{"compound": "rutile SnO2", "space_group": "P42/mnm", "system": "vacancy–Zn complex (VO–ZnSn), charge +1, spin 1/2, about Cs symmetry, nucleus: Sn with 6 O at 2.06 to 2.08 Å, 4.82 Å from the atom with the most spin, mean of 2 alike", "method": "r2SCAN on HSE06 geometries", "remark": "the isotropic part lacks core polarization", "isotropic ¹¹⁹Sn hyperfine coupling a [MHz]": 21.0, "axial ¹¹⁹Sn hyperfine coupling b (A∥ = a + 2b) [MHz]": -0.67}